DFT results

According to transition-state theory on rev-vdW-DF2//r²SCAN+rVV10 (no better than guessing on published processes), the initial uptake of tricarbonyl(trimethylenemethane)ruthenium after the inhibitor CF3COOH (100 Pa; a full layer wherever it stays) on pristine TiN(100) compared to amorphous Si3N4 bearing NH2 (4.3 nm⁻²) and NH (4.3 nm⁻²) (precursor supplied at 10 Pa) (remark: this method missed its lab check on sticking probabilities; first steps on ideal surfaces, not a film's selectivity; one patch of a glass that a learned potential made; the slab has a lower form; this approach missed its lab check on selectivity; uptake on Si3N4 is rough; uptake on TiN(100) may be too low) has a log10 of the uptake rate on TiN(100) over that on Si3N4 (150 °C) of -56.0, a log10 of the uptake rate on TiN(100) over that on Si3N4 (250 °C) of -45.7 and a log10 of the uptake rate on TiN(100) over that on Si3N4 (350 °C) of -38.7.